Calculated properties

At the AFQMC on the volume (against r²SCAN+rVV10) level, K₂AlF₅ (P4/mmm) shows an AFQMC volume correction of 2.4 %.

According to AFQMC on the volume (against r²SCAN+rVV10), CsNa2Sb (Fm-3m) has an AFQMC volume correction of 0.1 %.